{"compound": "m-hafnia", "method": "LDA", "remark": "doubtful: it includes the strain energy of another functional's geometry", "structural energy difference relative to the P42/nmc form [meV atom⁻¹]": -42.62}
{"compound": "ZrS2 (zirconium(IV) sulfide)", "space_group": "P21/c, No. 14", "method": "AM05", "remark": "doubtful: it includes the strain energy of another functional's geometry", "structural energy difference relative to the P42/nmc form [meV atom⁻¹]": -169.3}
{"compound": "rutile-type ZrO2", "space_group": "P42/mnm", "method": "rSCAN", "remark": "doubtful: it includes the strain energy of another functional's geometry", "structural energy difference relative to the P42/nmc form [meV atom⁻¹]": 36.05}
{"compound": "HfS2 (hafnium disulphide)", "space_group": "Pca21, No. 29", "method": "PBE", "structural energy difference relative to the P42/nmc form [meV atom⁻¹]": -129.3}
{"compound": "anatase (titania)", "method": "Buckingham (force field)", "structural energy difference relative to the P42/nmc form [meV atom⁻¹]": -64.52}